Compound & Symmetry & Functional & Remark & Result \\
\hline
BaLa$_{5}$In$_{4}$ & P4/mmm, #123 & DFT-r2SCAN & - & barium 5d density of states at the Fermi energy per eV per barium atom 0.99; lanthanum 5d density of states at the Fermi energy per eV per lanthanum atom 0.67; lanthanum 4f density of states at the Fermi energy per eV per lanthanum atom 0.066; indium 5s density of states at the Fermi energy per eV per indium atom 0.040; indium 5p density of states at the Fermi energy per eV per indium atom 0.23 \\
Mg$_{4}$Au$_{2}$Ga$_{5}$ & P2/m, #10 & DFT-r2SCAN & metallic, and in good metals electrons carry most of the heat & ratio of bulk modulus to shear modulus 2.21; P-wave velocity V$_{P}$ 3.95 km/s; speed of sound (transverse waves) 2.10 km/s; average sound velocity 2.35 km/s; Debye temperature θ$_{D}$ 265 K; minimum lattice thermal conductivity 0.65 W m⁻¹ K⁻¹ \\